monoclinic (P21/c) HfO2 with Ti on 37.5% of the cation sites, stress-free, one quasi-random Hf20Ti12O64 cell by r²SCAN (remark: not checked against measurements) => average ion-clamped dielectric constant ε_∞ 5.29
Gd-doped tetragonal (P42/nmc) Hf₀.₅Zr₀.₅O₂ with Gd on 12.5% of cation sites and compensating vacancies on 3.12% of O sites, ε_xx = ε_yy = -2% referred to the polar phase's (111) plane, this phase's own lowest-energy orientation, one SQS realization, Hf₁₄Zr₁₄Gd₄O₆₂ by LDA (remark: not checked against measurements; the tetragonal cell is distorted, and is tetragonal only on average; nearer to cubic than to tetragonal) => average ion-clamped dielectric constant ε_∞ 5.26
Mg-doped tetragonal (P42/nmc) HfO₂ with Mg on 3.12% of cation sites and compensating vacancies on 1.56% of O sites, ε_xx = ε_yy = -2% referred to the polar phase's (111) plane, this phase's own lowest-energy orientation, one SQS realization, Hf₃₁MgO₆₃ by GGA-PBEsol (remark: not checked against measurements; the tetragonal cell is distorted, and is tetragonal only on average) => average ion-clamped dielectric constant ε_∞ 5.06
tetragonal (P42/nmc) Hf0.5Zr0.5O2 with Sb on 6.25% of the cation sites and compensating vacancies on 1.56% of the O sites, stress-free, one quasi-random Hf15Zr15Sb2O63 cell by r2SCAN+rVV10 (remark: not checked against measurements; the tetragonal cell is distorted, and is tetragonal only on average) => average ion-clamped dielectric constant ε_∞ 5.00
tetragonal ZrO₂ (P42/nmc) whose cation sites are 3.12% Gd and 3.12% Sc and whose O sites are 1.56% vacant for charge compensation, zero stress, one Zr₃₀GdScO₆₃ special quasirandom structure (SQS) by HSE06 (remark: not checked against measurements) => average ion-clamped dielectric constant ε_∞ 4.68
Lu-doped monoclinic HfO₂ (P21/c) with Lu on 12.5% of cation sites and charge-compensating vacancies on 3.12% of O sites, zero stress, one Hf₂₈Lu₄O₆₂ special quasirandom structure (SQS) by r²SCAN (remark: not checked against measurements) => average ion-clamped dielectric constant ε_∞ 4.41
t-phase Hf₀.₅Zr₀.₅O₂ (space group P42/nmc) with 12.5 cation% Ti, ε_xx = ε_yy = 0% referred to the polar phase's (001) plane, this phase's own lowest-energy orientation, one SQS realization, Hf₁₄Zr₁₄Ti₄O₆₄ by r2SCAN+rVV10 (remark: not checked against measurements; the tetragonal cell is distorted, and is tetragonal only on average) => average ion-clamped dielectric constant ε_∞ 5.04
praseodymium-doped ZrO₂ in the polar Pca2_1 phase, Pr on 6.25% of cation sites with compensating V_O on 1.56% of O sites, zero stress, one Zr₃₀Pr₂O₆₃ special quasirandom structure (SQS) by LDA (remark: not checked against measurements) => average ion-clamped dielectric constant ε_∞ 5.44
tetragonal HfO₂ (P42/nmc), epitaxial constraint: polar phase (001), biaxial strain -3%, orientation chosen by lowest energy for this phase by GGA-PBEsol (remark: not checked against measurements) => average ion-clamped dielectric constant ε_∞ 5.18
t-phase HfO₂ (space group P42/nmc) with 12.5 cation% Ti, ε_xx = ε_yy = 0% referred to the polar phase's (001) plane, this phase's own lowest-energy orientation, one SQS realization, Hf₂₈Ti₄O₆₄ by r²SCAN (remark: not checked against measurements; the tetragonal cell is distorted, and is tetragonal only on average) => average ion-clamped dielectric constant ε_∞ 4.86
polar orthorhombic (Pca21) HfO2 with Al on 12.5% of the cation sites, Si on 6.25% of the cation sites and compensating vacancies on 3.12% of the O sites, stress-free, one quasi-random Hf26Al4Si2O62 cell by r2SCAN+rVV10 (remark: not checked against measurements) => average ion-clamped dielectric constant ε_∞ 4.40
tetragonal (P42/nmc) ZrO2 with Ga on 12.5% of the cation sites and compensating vacancies on 3.12% of the O sites, clamped to the polar phase's (111) plane at +2% biaxial strain, in its own lowest orientation, one quasi-random Zr28Ga4O62 cell by r2SCAN+rVV10 (remark: not checked against measurements; the tetragonal cell is distorted, and is tetragonal only on average) => average ion-clamped dielectric constant ε_∞ 4.88
tetragonal (P42/nmc) HfO2 with Mo on 6.25% of the cation sites and compensating vacancies on 3.12% of the cation sites, stress-free, one quasi-random Hf29Mo2O64 cell by GGA-PBEsol (remark: not checked against measurements; the tetragonal cell is distorted, and is tetragonal only on average) => average ion-clamped dielectric constant ε_∞ 5.28
HfO₂:Y,Ce (P21/c monoclinic), Y on 12.5% and Ce on 6.25% of cation sites, compensating vacancies on 3.12% of O sites, zero stress, one Hf₂₆Y₄Ce₂O₆₂ special quasirandom structure (SQS) by HSE06 (remark: not checked against measurements) => average ion-clamped dielectric constant ε_∞ 4.20
tetragonal (P42/nmc) Hf0.5Zr0.5O2 with Mg on 3.12% of the cation sites and W on 3.12% of the cation sites, stress-free, one quasi-random Hf15Zr15MgWO64 cell by GGA-PBEsol (remark: not checked against measurements; the cell is held, and may deform if free; the atoms moved further after the cell was relaxed, which leaves some stress) => average ion-clamped dielectric constant ε_∞ 5.36
t-phase ZrO₂ (space group P42/nmc) with 6.25 cation% C, zero stress, one Zr₃₀C₂O₆₄ special quasirandom structure (SQS) by LDA (remark: not checked against measurements; the tetragonal cell is distorted, and is tetragonal only on average) => average ion-clamped dielectric constant ε_∞ 5.34
tetragonal (P42/nmc) ZrO2 with Al on 6.25% of the cation sites and compensating vacancies on 1.56% of the O sites, clamped to the polar phase's (001) plane at -2% biaxial strain, in its own lowest orientation, one quasi-random Zr30Al2O63 cell by r2SCAN+rVV10 (remark: not checked against measurements) => average ion-clamped dielectric constant ε_∞ 4.99
polar orthorhombic (Pca21) HfO2 with La on 12.5% of the cation sites and Ta on 12.5% of the cation sites, stress-free, one quasi-random Hf24La4Ta4O64 cell by LDA (remark: not checked against measurements) => average ion-clamped dielectric constant ε_∞ 5.30
Sm-doped tetragonal (P42/nmc) HfO₂ with Sm on 18.8% of cation sites and compensating vacancies on 4.69% of O sites, zero stress, one Hf₂₆Sm₆O₆₁ special quasirandom structure (SQS) by HSE06 (remark: not checked against measurements; the tetragonal cell is distorted, and is tetragonal only on average; the cell is held, and may deform if free; nearer to cubic than to tetragonal) => average ion-clamped dielectric constant ε_∞ 4.33
polar o-ZrO₂ with 6.25% of the cations replaced by Sn, zero stress, one Zr₃₀Sn₂O₆₄ special quasirandom structure (SQS) by GGA-PBEsol (remark: not checked against measurements) => average ion-clamped dielectric constant ε_∞ 5.50
Ga-doped tetragonal (P42/nmc) Hf₀.₅Zr₀.₅O₂ with Ga on 12.5% of cation sites and compensating vacancies on 3.12% of O sites, zero stress, one Hf₁₄Zr₁₄Ga₄O₆₂ special quasirandom structure (SQS) by LDA (remark: not checked against measurements; the tetragonal cell is distorted, and is tetragonal only on average) => average ion-clamped dielectric constant ε_∞ 5.21
ZrO₂ in the monoclinic P21/c phase, Ga substituting on 12.5% of cation sites and F on 6.25% of anion sites, zero stress, one Zr₂₈Ga₄O₆₀F₄ special quasirandom structure (SQS) by HSE06 (remark: not checked against measurements) => average ion-clamped dielectric constant ε_∞ 4.32
polar orthorhombic (Pca21) Hf₀.₅Zr₀.₅O₂ with Y on 12.5% of the cation sites and W on 6.25% of the cation sites, zero stress, one Hf₁₃Zr₁₃Y₄W₂O₆₄ special quasirandom structure (SQS) by LDA (remark: not checked against measurements) => average ion-clamped dielectric constant ε_∞ 5.37
tetragonal (P42/nmc) Hf0.5Zr0.5O2 with Ce on 12.5% of the cation sites, stress-free, one quasi-random Hf14Zr14Ce4O64 cell by LDA (remark: not checked against measurements) => average ion-clamped dielectric constant ε_∞ 5.76